Task: estimate the MACE-MPA-0 (machine-learned potential) result for Ge1 O8 Si2 Zr1 (#119).
Answer: atomic volume 10.5 Å³ per atom

Task: estimate the DFT (PBE) result for Ge6 Si5 Zr1 (#5).
Answer: atomic volume 23.5 Å³ per atom